Calculated properties

Al₂CaO₆Zr in R32 was studied in PBE (remark: doubtful), where its mean electron mass equals 1.32 m_e.
Cu₃In₂O₆Sc in C2/m (-2.25% uniaxial strain along [100], other dimensions held) was studied in PBE, where its mean electron mass equals 0.57 m_e.